First-principles data

| Formula | Space group | Method | Remark | Conduction-band effective mass [m_e] |
|---|---|---|---|---|
| Al2Ga2GeSb2Te | C2, monoclinic | r2SCAN+D3(BJ) | - | 0.17 |
| Mg2Cd3S4Se | R3m, rhombohedral | DFT (PBEsol) | - | 0.16 |
| ZrV2O4 | Imma, orthorhombic | DFT (PBEsol) | doubtful | 0.46 |
| LiHfPtAl | F-43m, cubic | TASK | - | 1.43 |
| Al2NP | Pmn21, orthorhombic | TPSS | - | 0.24 |
| LiHg2BSe4 | I-4, tetragonal | DFT (r2SCAN) | - | 0.15 |
| HfGe4SiN8 | R3m, rhombohedral | DFT (r2SCAN) | - | 0.40 |
| Ba2SeS2 | C2/m, monoclinic | DFT (r2SCAN) | - | 0.43 |
| InGa4As2P3 | R3m | DFT (PBEsol) | - | 0.07 |
| CsAgPtF6 | P312, trigonal | DFT (PBEsol) | doubtful | 3.28 |
| Cd2Br5Cl | C2, monoclinic | DFT (PBEsol) | - | 0.86 |
| CsIrS2 | R-3m, rhombohedral | DFT (r2SCAN) | - | 0.41 |